We ran r2SCAN on a Ca-for-Gd substitution in Gd$_2$SnS$_5$ (Pbam) (1 in 8) (remark: doubtful) and found that its net spin magnetization integrated over the cell is 48.33 Bohr magnetons and its largest local magnetic moment (spin contribution) is 7.005 Bohr magnetons.
When a Mn-for-vanadium substitution in VOF$_2$ (Pnn2) (1 in 8) is calculated with OFR2, the net spin magnetization integrated over the cell is 10 Bohr magnetons and the largest local magnetic moment (spin contribution) is 3.573 Bohr magnetons.
When a neutral missing Mg atom (next to 3 S and 1 Se) in ordered Mg$_{0.5}$Cd$_{0.5}$S$_{0.5}$Se$_{0.5}$ (Cm) (36-atom cell) is calculated with PBEsol (remark: doubtful: the moment doesn't fit the electron count, so bands are partly filled on this k-mesh), the net spin magnetization integrated over the cell is 0.765 Bohr magnetons and the largest local magnetic moment (spin contribution) is 0.119 Bohr magnetons.
We ran PBEsol on a S-for-I substitution in ordered CsBr$_{0.6}$I$_{0.4}$ (C2/m) (1 in 6) and found that its net spin magnetization integrated over the cell is 1 Bohr magnetons and its largest local magnetic moment (spin contribution) is 0.893 Bohr magnetons.
When a neutral missing Po atom in Ba$_2$PoMnO$_6$ (Fm$\bar{3}$m) (40-atom cell) is calculated with TM (remark: not the ground state; doubtful: the moment doesn't fit the electron count, so bands are partly filled on this k-mesh), the net spin magnetization integrated over the cell is 8.764 Bohr magnetons and the largest local magnetic moment (spin contribution) is 2.796 Bohr magnetons.
We ran PBEsol on a Mo-for-In substitution in tetragonal AgInSe$_2$ (1 in 8) and found that its net spin magnetization integrated over the cell is 1.071 Bohr magnetons and its largest local magnetic moment (spin contribution) is 0.783 Bohr magnetons.
When a Nb-for-Pt substitution in Sr$_3$CuPtO$_6$ (C2/c) (1 in 4) is calculated with r²SCAN+rVV10 (remark: not the ground state), the net spin magnetization integrated over the cell is 3 Bohr magnetons and the largest local magnetic moment (spin contribution) is 0.598 Bohr magnetons.
When a F-for-O substitution (site 2 of 3) in ordered Hf$_{0.25}$Ti$_{0.75}$O$_2$ (Immm) (1 in 32) is calculated with CAM-B3LYP, the net spin magnetization integrated over the cell is 1 Bohr magnetons and the largest local magnetic moment (spin contribution) is 0.376 Bohr magnetons.